tetragonal ordered Hf0.75Zr0.25N (I4/mmm), carbon incorporated on the nitrogen sublattice (C_N) (next to 5 Hf and 1 Zr), 25% C substitution; GGA-PBE; lattice constant a 4.576 Å; lattice constant c 9.176 Å; mean distance from the doped site to its 6 nearest neighbours 2.277 Å; change in volume per atom 1.977 %
tetragonal CuRh2Se4 (I4_1/amd), iodine incorporated on the selenium sublattice (I_Se), on 1 of 16 sublattice sites; r²SCAN; lattice constant a 7.331 Å; lattice constant c 10.38 Å; mean distance from the doped site to its 4 nearest neighbours 2.662 Å; change in volume per atom 2.003 %